Simulation summary

Formula & Symmetry & Case & Method & Remark & Result & lab value \\
\hline
Zr4N5 & I4/m & - & GGA-PBEsol & - & density of states within about 0.2 eV of the Fermi level 0.187 states/eV per atom & - \\
cubic Mn3Sn & Pm-3n & - & BEEF-vdW & not the ground state & density of states within about 0.2 eV of the Fermi level 0.870 states/eV per atom; spin polarisation near the Fermi level -44.80 %; largest spin moment on one atom 3.416 μB; energy relative to the P63/mmc structure 77.82 meV/atom & Mn3Sn (phase not stated): ordered moment = 3 μB (for Mn, approximate, non-collinear 120 degree order) \\
monoclinic BaSbAs2 & C2/m & strained +2.25% in shear between [010] and [100] & MS-B86bl & - & density of states within about 0.2 eV of the Fermi level 0.058 states/eV per atom & - \\
tetragonal WCo4Al5 & P4/mmm & - & HISS & doubtful: the cells may be in different spin or electronic states, so their differences needn't come from the stated change & density of states within about 0.2 eV of the Fermi level 0.263 states/eV per atom & - \\
tetragonal CdTi2Mo & P4/mmm & - & MS-B86bl & - & density of states within about 0.2 eV of the Fermi level 0.883 states/eV per atom; mean Fermi velocity 3.040 10⁵ m/s & - \\
tetragonal LiFeSe2 & I4_1/amd & - & r²SCAN & - & density of states within about 0.2 eV of the Fermi level 0.391 states/eV per atom; spin polarisation near the Fermi level -19.22 %; largest spin moment on one atom 3.008 μB & - \\
tetragonal Ti3Mn2Pd & P4/mmm & in the Hf3Mn2Pd lattice & GGA-PBEsol & doubtful: the average over energy may be far from the value at the Fermi level itself, and can even change the other way & density of states within about 0.2 eV of the Fermi level 0.583 states/eV per atom & - \\
orthorhombic Ba3Cu & Cmmm & - & DFT-LDA & - & density of states within about 0.2 eV of the Fermi level 1.321 states/eV per atom; mean Fermi velocity 2.198 10⁵ m/s & - \\